Calculated properties

ωB97M-V//ωB97X-D3(BJ) gives gaseous BMe3(PMe3) (name: trimethyl(trimethylphosphine)boron) a P 3p share of the orbital emptied by vertical ionization of 30 %, a C 2p share of the orbital emptied by vertical ionization of 29 %, a H 1s share of the orbital emptied by vertical ionization of 17 %, a B 2p share of the orbital emptied by vertical ionization of 15 %, a P 3s share of the orbital emptied by vertical ionization of 6 % and a root-mean-square radius of the orbital emptied by vertical ionization of 2.1 Å.